Simulation summary

formula, symmetry, method, magnetic moment [μB/atom]
hexagonal Zr3Be4Se, "P-6m2, hexagonal", r2SCAN meta-GGA, 0.00
Ca7Si16O39, R3, r2SCAN meta-GGA, 0.00
trigonal Ga2As2H2ICl, "P3m1, trigonal", HSE06+D3, 0.00
CaGaTiN3, Cc, HSE06 hybrid DFT, 0.00
rhombohedral Zr3B4C, "R-3m, rhombohedral", DFT (PBEsol), 0.00
MgTeBr, P2/m, r2SCAN+rVV10, 0.00
YGaN2, Fdd2, r2SCAN meta-GGA, 0.00
rhombohedral bismuth trisulfide (Bi2S3), "R-3m, rhombohedral", HSE06+D3, 0.00
N2O, Pnma, rev-vdW-DF2, 0.00
Be3Te5, P42/mmc, r2SCAN+rVV10, 0.00
tetragonal ScNb5Cu3, "P4/nmm, tetragonal", r2SCAN meta-GGA, 0.00
monoclinic Ga8Sn2O15, "C2/c, monoclinic", r2SCAN meta-GGA, 0.00
cubic BaAcGaTiO6, "F-43m, cubic", r2SCANh, 0.00
cubic Mg3TiO4, "Pm-3m, cubic", r2SCAN meta-GGA, 0.00
B8 aluminium arsenide, -, r2SCAN meta-GGA, 0.00
triclinic Cu4CdZnP16, "P-1, triclinic", r2SCAN+rVV10, 0.00